Computed values

HSE gives ordered Hf0.5Zr0.5O2 in #125 (remark: doubtful: the cell and its end members may not have kept one structure) a ΔE_mix vs. P4/nbm ZrO2 and P4/nbm HfO2 of 0.410 meV atom⁻¹.